Simulation summary

Compound & Symmetry & System & Theory & Remark & Result \\
\hline
BiFr3 & Fm-3m, no. 225 & (110) slab, thickness t = 6.6 Å & r²SCAN+SOC & - & work function Φ 1.92 eV \\
Mg2Ba2Sb3 & P-1, no. 2 & - & r2SCAN & - & unit-cell parameter a 4.838 Å; b 9.453 Å; c 11.27 Å \\
ordered MoReS2.5Te1.5 & Pm, no. 6 & - & MS-B86bl & - & density of electronic states g(E) within roughly 0.4 eV on either side of the Fermi level 0.412 states/eV per atom \\
γ-magnesium orthosilicate & - & Mg-site In, 1/16 substitution & r2SCAN & - & substitution energy 6.23 eV \\
SnInAu & P4_2/mmc, no. 131 & - & optB88-vdW & - & formation energy from the elements -0.18 eV atom⁻¹ \\
PtPd8Te6 & Cm, no. 8 & close dopant pair & PBEsol & - & density of electronic states g(E) within roughly 0.4 eV on either side of the Fermi level 0.532 states/eV per atom; E_int of the pair (< 0 for attraction) 0.097 eV \\
H3SBr & R3m, no. 160 & neutral H monovacancy, vs. pure elements, 35 atoms/cell & rVV10 & - & defect formation enthalpy ΔHf 1.13 eV \\
4H-germanium & - & (10-11) slab, 10.9 Å film with H-terminated surfaces & vdW-DF2 & - & ionization potential 4.85 eV \\
ordered Ba0.5Sr0.5Ga3Al0.5In0.5 & Imm2, no. 44 & - & PET-OMat-S (machine-learned potential) & - & S-wave velocity of the polycrystalline material 1.950 km/s; elastic Debye temperature θD 225.7 K \\
RuRh3 & P4/mmm & (110) surface, 5.7 Å film & SevenNet-0 (machine-learned potential) & - & E_surf 2.12 J m⁻² \\
LaO2 & C2/m, no. 12 & (010) slab, thickness t = 10.2 Å & PBEsol & - & E_surf 1.00 J m⁻² \\
Cu3NiO6 & Cmmm, no. 65 & - & r2SCAN & - & density of electronic states g(E) within roughly 0.4 eV on either side of the Fermi level 0.306 states/eV per atom; spin polarization near the Fermi level -11.09 %; highest spin magnetic moment among all atomic sites 0.949 μB \\
Fe5Ta4Sc & P4/mmm, no. 123 & (110) slab, thickness t = 6.4 Å & HSE06 & - & density of electronic states g(E) within roughly 0.2 eV on either side of the Fermi level 0.469 states/eV per atom; spin polarization near the Fermi level 13.31 %; highest spin magnetic moment among all atomic sites 2.565 μB \\
K8BC7 & P2, no. 3 & long dopant–dopant distance & r²SCAN+rVV10 & - & total spin moment per cell 2 μB; highest spin magnetic moment among all atomic sites 0.175 μB \\
Ge2Si5C5Sn2 & R3m, no. 160 & neutral Ge on the Sn site (site 1 of 2), supercell of 42 atoms & GFN1-xTB (tight binding) & - & density of electronic states g(E) within roughly 0.4 eV on either side of the Fermi level 0.127 states/eV per atom \\
ordered MgAcGeI0.25Br0.75 & Pm, no. 6 & - & rev-vdW-DF2 & - & formation energy from the elements -1.15 eV atom⁻¹ \\
SnCsFBr2 & P2_1/m, no. 11 & (010) slab, thickness t = 6.6 Å & optB88-vdW & doubtful: the cells may differ in a second way, such as a distortion that only some of them made, so their differences needn't come from the stated change & ionization potential 5.66 eV \\
TiNiSi-type NiMnGe & - & (010) slab, thickness t = 7.3 Å & N12 & doubtful: it includes the strain energy of another functional's geometry & E_surf 2.38 J m⁻² \\
Co2NiGe2 & P-6m2, no. 187 & (11-20) slab, thickness t = 7.7 Å & PBEsol & not the ground state & work function Φ 4.91 eV \\
Ti8C2N3 & C2/m, no. 12 & (110) slab, thickness t = 10.2 Å & PET-OMAD-S (machine-learned potential) & - & E_surf 2.35 J m⁻² \\
AlCuNiPt & Pmmm, no. 47 & - & r2SCAN & - & density of electronic states g(E) within roughly 0.4 eV on either side of the Fermi level 0.302 states/eV per atom \\
Sn2AuLi2 & Fddd, no. 70 & Au-site Pt, 1/6 substitution & LDA & - & density of electronic states g(E) within roughly 0.4 eV on either side of the Fermi level 0.283 states/eV per atom \\
NiCoMo2Si2 & R3m, no. 160 & (11-20) slab, thickness t = 5.8 Å & LDA & - & calculated band gap 0.00 eV \\
In3CuLa & I4mm, no. 107 & (100) slab, thickness t = 9.0 Å & r2SCAN & - & work function Φ 4.02 eV \\